At the r2SCAN+rVV10 level, an F atom (bonded to Ti, and to Al of the surface; one of 3 alike) of intact adsorbed TiF4 on clean α-Al2O3(0001) slab (coverage 0.73 per nm²) (remark: partly dissociated, with a bond stretched by over 18%) shows a d(F–Ti) of 2.08 angstrom, an adsorbate–surface F–Al bond length of 1.75 angstrom and a height above the topmost non-hydrogen atom of the adsorbate-free surface of 1.9 angstrom.